At the LDA level, WMo$_3$S$_8$ (tungsten molybdenum sulfide) (space group P$\bar{6}$m2) ((0001)-plane biaxial strain: -2.4%) shows a mean in-plane normal stress in the tension-positive convention of -8.012 GPa.
According to PBE, In$_2$GeSiO$_7$ (space group Cm) (under biaxial strain of +2.4% in the (010) plane, other dimensions fixed) has a mean in-plane normal stress in the tension-positive convention of 6.758 GPa.
According to rigid-ion Morse (force field), GeSiO4 (space group I-4) (+1.5% biaxial strain in the (110) plane, other dimensions held) (remark: doubtful) has a mean in-plane normal stress in the tension-positive convention of 3.695 GPa.
According to PBE+D3(BJ), Sb2STe2 (space group P3m1) (-3.6% biaxial strain in the (0001) plane, other dimensions held) has a mean in-plane normal stress in the tension-positive convention of -4.625 GPa.
According to LDA, Nb$_4$AsP$_3$ (space group C2) ((001)-plane biaxial strain: -3%) has a mean in-plane normal stress in the tension-positive convention of -16.32 GPa.
According to PBEsol, YCuOS (space group Pmm2) (+1.6% biaxial strain in the (001) plane) (remark: doubtful) has a mean in-plane normal stress in the tension-positive convention of 3.001 GPa.
At the PBEsol level, intermetallic AuAg$_3$In (space group R3m) (under biaxial strain of +1.5% in the (0001) plane, other dimensions fixed) shows a mean in-plane normal stress in the tension-positive convention of 3.010 GPa.
According to PBE, fcc copper ((001)-plane biaxial strain: +1.6%) (remark: doubtful) has a mean in-plane normal stress in the tension-positive convention of 1.173 GPa.
At the PBEsol level, Ba2LaNbO6 (space group C2/m) (-3% biaxial strain in the (100) plane, other dimensions held) shows a mean in-plane normal stress in the tension-positive convention of -11.58 GPa.
At the PBEsol level, NiIn$_2$SnO$_6$ (nickel indium tin oxide) (space group P$\bar{6}$m2) ((0001)-plane biaxial strain: +3.6%) shows a mean in-plane normal stress in the tension-positive convention of 8.200 GPa and a DOS within ~0.2 eV of E$_F$ of 0.145 states/eV per atom.
At the r2SCAN level, pyrochlore indium germanate ((001)-plane biaxial strain: +3.6%) shows a mean in-plane normal stress in the tension-positive convention of 14.59 GPa.
According to r2SCAN, CdZn9 (space group Amm2) (+1.5% biaxial strain in the (001) plane, other dimensions held) has a mean in-plane normal stress in the tension-positive convention of 2.794 GPa.
According to MACE-MPA-0 (machine-learned potential), HfZrO$_4$ (HZO) (space group P2$_1$/m) (under biaxial strain of +2% in the (001) plane, other dimensions fixed) has a mean in-plane normal stress in the tension-positive convention of 6.211 GPa.
According to r2SCAN, WCrO$_6$ (tungsten chromium oxide) (space group P4/mmm) ((001)-plane biaxial strain: -2%) has a mean in-plane normal stress in the tension-positive convention of -13.94 GPa.
At the PBEsol level, Zn3TlPAs2 (space group P-6m2) (+1% biaxial strain in the (0001) plane, other dimensions held) (remark: doubtful) shows a mean in-plane normal stress in the tension-positive convention of 1.412 GPa.
At the r2SCAN level, β-quartz silica (under biaxial strain of +2% in the (10$\bar{1}$0) plane, other dimensions fixed) shows a mean in-plane normal stress in the tension-positive convention of 6.382 GPa.
At the PBEsol level, LaNbO4 (space group I41/a) (+3% biaxial strain in the (001) plane, other dimensions held) shows a mean in-plane normal stress in the tension-positive convention of 7.902 GPa.
According to revPBE, CsSnI2Br (space group P4/mmm) (+2.4% biaxial strain in the (001) plane) has a mean in-plane normal stress in the tension-positive convention of 0.770 GPa.
According to r2SCAN, GeSi$_5$N$_8$ (space group Pm) ((001)-plane biaxial strain: +2%) has a mean in-plane normal stress in the tension-positive convention of 9.171 GPa.
According to PBEsol, AuCu3Sn4 (space group C2/m) (-0.75% biaxial strain in the (001) plane) (remark: doubtful) has a mean in-plane normal stress in the tension-positive convention of -1.156 GPa.
At the PBE level, In3ScO6 (space group R3) (-3% biaxial strain in the (0001) plane) shows a mean in-plane normal stress in the tension-positive convention of -9.462 GPa.
At the PBE+D3(BJ) level, intermetallic InSn (space group P6$_3$/mmc) ((11$\bar{2}$0)-plane biaxial strain: -1%) shows a mean in-plane normal stress in the tension-positive convention of -0.363 GPa.
At the PBE level, GeSi$_2$N$_4$ (space group Imma) (under biaxial strain of -2.4% in the (001) plane, other dimensions fixed) shows a mean in-plane normal stress in the tension-positive convention of -17.07 GPa.
According to PBEsol, CoNiSi$_4$ (cobalt nickel silicide) (space group R$\bar{3}$m) ((0001)-plane biaxial strain: +2%) (remark: doubtful) has a mean in-plane normal stress in the tension-positive convention of 6.946 GPa.
According to r2SCAN, BaPbSr$_2$Hf$_4$O$_{12}$ (space group I4/mmm) ((001)-plane biaxial strain: +1%) has a mean in-plane normal stress in the tension-positive convention of 3.875 GPa.
According to PBE, Na$_2$OsO$_4$ (sodium osmium oxide) (space group P$\bar{6}$2m) (under biaxial strain of -3.6% in the (0001) plane, other dimensions fixed) has a mean in-plane normal stress in the tension-positive convention of -5.608 GPa.
At the LDA level, intermetallic KRbAu$_2$ (space group Fm$\bar{3}$m) ((001)-plane biaxial strain: -2.4%) shows a mean in-plane normal stress in the tension-positive convention of -0.499 GPa.
According to PBEsol, intermetallic NiCu$_5$ (space group C2/m) ((001)-plane biaxial strain: +1%) (remark: doubtful) has a mean in-plane normal stress in the tension-positive convention of 3.194 GPa.
At the r2SCAN level, Ti$_2$VTa$_2$C$_5$ (titanium vanadium tantalum carbide) (space group R$\bar{3}$m) (under biaxial strain of +1.5% in the (0001) plane, other dimensions fixed) shows a mean in-plane normal stress in the tension-positive convention of 10.33 GPa.
At the r2SCAN level, Cd$_2$STe (space group Cm) (under biaxial strain of +3% in the (010) plane, other dimensions fixed) shows a mean in-plane normal stress in the tension-positive convention of 2.901 GPa.
According to PBEsol, TiVSi$_4$ (titanium vanadium silicide) (space group Amm2) ((010)-plane biaxial strain: -2.4%) has a mean in-plane normal stress in the tension-positive convention of -6.434 GPa.
At the PBEsol level, intermetallic AgIn$_4$AuSn$_4$ (space group C2) ((010)-plane biaxial strain: +0.8%) shows a mean in-plane normal stress in the tension-positive convention of 0.554 GPa.